Computed values

monoclinic AlGa3GeO8 (space group Cm, monoclinic) was studied in r2SCAN meta-GGA, where its effective mass of electrons equals 0.32 m_0.
cubic niobium iridium silicide (NbIrSi) (space group F-43m, cubic) was studied in r2SCAN meta-GGA, where its effective mass of electrons equals 0.23 m_0.
hexagonal potassium sodium telluride (KNaTe) (space group P-62m, hexagonal) was studied in GGA-PBEsol, where its effective mass of electrons equals 0.20 m_0.
orthorhombic Ag2H2OS (space group Pmn21, orthorhombic) was studied in GGA-PBEsol (remark: doubtful), where its effective mass of electrons equals 1.22 m_0.
orthorhombic CaCl3Cs2I (space group Immm, orthorhombic) was studied in HSE06 hybrid DFT, where its effective mass of electrons equals 0.44 m_0.
trigonal indium gold zirconium chloride (InAuZrCl6) (space group P3m1, trigonal) was studied in GGA-PBEsol, where its effective mass of electrons equals 0.64 m_0.
tetragonal BrK2N3 (space group P4/mbm, tetragonal) was studied in revTPSS, where its effective mass of electrons equals 0.73 m_0.
monoclinic ordered Ba1.5Sr0.5ZnPSb (space group Pm, monoclinic) was studied in rev-vdW-DF2 (remark: doubtful), where its effective mass of electrons equals 0.53 m_0.
MgHg2ZnS4 (space group R3m) was studied in optB88-vdW, where its effective mass of electrons equals 0.08 m_0.
monoclinic ordered In0.25Al0.75As0.5Sb0.5 (space group Cm, monoclinic) was studied in DFT-LDA, where its effective mass of electrons equals 0.13 m_0.
Within r2SCAN meta-GGA, monoclinic scandium aluminum bismuth oxide (ScAlBi2O6) (space group Cm, monoclinic) is found to have an effective mass of electrons of 0.85 m_0.
Within GGA-PBEsol, RbNaBe2P2 (space group P4mm) is found to have an effective mass of electrons of 0.24 m_0.
Within DFT-LDA, tetragonal Cs2I2K2O (space group I4/mmm, tetragonal) is found to have an effective mass of electrons of 0.32 m_0.
Within r2SCAN+D3(BJ)-ATM, monoclinic rubidium yttrium scandium sulfide (Rb2YScS4) (space group P2/m, monoclinic) (remark: doubtful) is found to have an effective mass of electrons of 0.66 m_0.
orthorhombic magnesium tin arsenide (MgSnAs2) (space group Pna21, orthorhombic) was studied in DFT-LDA, where its effective mass of electrons equals 0.06 m_0.
Within WC, NaBiSn2O6 (space group R3) is found to have an effective mass of electrons of 0.95 m_0.
Within r2SCAN meta-GGA, rhombohedral CdPb3STe3 (space group R3m, rhombohedral) is found to have an effective mass of electrons of 0.22 m_0.
Within r2SCAN+rVV10, CaSnPb3S5 (space group Imm2) is found to have an effective mass of electrons of 0.27 m_0.
Within GGA-PBEsol, trigonal HgS4Se2Zn5 (space group P3m1, trigonal) is found to have an effective mass of electrons of 0.11 m_0.
Within SG4, monoclinic ordered CsNa1.5Li0.5As (space group Pm, monoclinic) (remark: doubtful: the gap is so narrow that the bands may be inverted) is found to have an effective mass of electrons of 0.10 m_0.
Within r2SCAN meta-GGA, monoclinic ordered Ba1.5SrCa0.5SiCl2 (space group C2, monoclinic) (remark: doubtful: the gap is so narrow that the bands may be inverted) is found to have an effective mass of electrons of 0.44 m_0.
tetragonal sodium gallium tin oxide (NaGaSnO4) (space group I-4, tetragonal) was studied in revTPSS, where its effective mass of electrons equals 0.40 m_0.
orthorhombic zirconium lead oxide (Zr3PbO8) (space group C222, orthorhombic) was studied in GGA-PBEsol, where its effective mass of electrons equals 1.69 m_0.
monoclinic GeMg3O8Zn3 (space group C2/m, monoclinic) was studied in r2SCAN meta-GGA, where its effective mass of electrons equals 0.30 m_0.
Within r2SCAN meta-GGA, monoclinic cesium strontium lead selenide (Cs2SrPb2Se4) (space group C2/m, monoclinic) is found to have an effective mass of electrons of 0.39 m_0.
monoclinic gallium aluminum indium phosphide (Ga2Al4InP7) (space group Cm, monoclinic) was studied in GGA-PBEsol (remark: doubtful), where its effective mass of electrons equals 0.35 m_0.
Within GGA-PBEsol, tetragonal Cu2LiPSe4 (space group I-42m, tetragonal) is found to have an effective mass of electrons of 0.15 m_0.
Within v2-sregTM, cubic CsLiO4Se (space group F-43m, cubic) is found to have an effective mass of electrons of 0.60 m_0.
tetragonal ordered Mg0.5Cd0.25Zn0.25O (space group P-42m, tetragonal) was studied in r2SCAN meta-GGA, where its effective mass of electrons equals 0.27 m_0.
Within WC, trigonal ordered AlAs0.25Sb0.75 (space group P3m1, trigonal) (remark: doubtful: the gap is so narrow that the bands may be inverted) is found to have an effective mass of electrons of 0.10 m_0.
GaAl2P2As (space group I-4m2) was studied in r2SCAN meta-GGA (remark: doubtful), where its effective mass of electrons equals 0.34 m_0.
Li2CuRh3S6 (space group R-3) was studied in r2SCAN meta-GGA, where its effective mass of electrons equals 0.37 m_0.